First-principles data

Mg8Be7SnTe16 (I-4), (100) surface | r2SCAN | surface formation energy: 0.56 J m-2
rhombohedral Br8 Sn1 Tl6(213̄1) surface (R3̄) | r2SCAN+rVV10 | surface formation energy: 0.23 J m-2